Calculated properties

According to RPBE at r2SCAN's lattice, the hafnium-nitrogen pair (Hf_Al–N_i) in w-aluminium nitride (net charge +1, C1 with pseudo-Cs symmetry) (remark: the structure changed as it relaxed) has a bond length N-N (at the defect) of 1.371 Å. According to PBEsol at r2SCAN's lattice, the nitrogen-nitrogen pair (N_O–N_O) in sapphire (aluminum(III) oxide) (C1 geometry, q = +1) has a bond length N-N (at the defect) of 1.433 Å. According to r²SCAN, N on O's site next to N on O's site in rutile SnO2 (P42/mnm) (charge +2, C1 symmetry) has a bond length N-N (at the defect) of 1.286 Å and a net spin moment of 2 μB.